1. RbSrBO3 (space group P63/mmc, #194): HSE06 calculated band gap E_g 4.84 eV
2. Na3Cr3TaS8 (space group C2/m, #12): r²SCAN mean atomic volume 18.9 Å^3/atom